DFT results

formula, case, method, remark, result
low-density amorphous structure of InGaZnO4 at 5.24 grams per cubic centimetre, "In atom (bonded to 5 O and 1 H; to 6 O without the defect; 1.99 Å from the defect) at an O vacancy holding one H (charge -1; as H on metal; the missing O was bonded to 2 In and 2 Zn; nearest metals Zn at 2.1 Å, In at 2.2 Å, In at 2.3 Å, Zn at 2.3 Å and Ga at 3.4 Å)", LAK on r²SCAN geometries, "such values missed their lab check, which had only other elements; a learned potential made the glass; it may ionize in a larger cell; metals trap two of the electrons, and in HSE06 such forms are almost never as stable as charge +1", quadrupole coupling C_Q of ¹¹⁵In -169 MHz
amorphous In-Ga-Zn-O (In:Ga:Zn = 4:1:1), "In atom (bonded to 6 O at 2.11 to 2.46 Å), quenched structure 3, no defects", r2SCAN, "such values missed their lab check, which had only other elements; a learned potential made the glass", quadrupole coupling C_Q of ¹¹⁵In 262 MHz; field-gradient asymmetry η 0.41